- O-vacancy defect near the interface of an amorphous Al₂O₃ film on amorphous SiO₂, within a-Al₂O₃, 3.2 Å beyond interface 2, first shell of 3 Al: hybrid DFT (HSE06) (remark: one site in one model; a metastable level; not converged with the cell's size; this method missed its lab check) +1/0 CTL referenced to the VBM of amorphous Al₂O₃ 3.18 eV, conduction band minimum of amorphous Al₂O₃ minus the (+1/0) charge transition level 2.26 eV, +1/0 CTL referenced to the VBM of amorphous SiO₂ 3.67 eV, conduction band minimum of amorphous SiO₂ minus the (+1/0) charge transition level 3.81 eV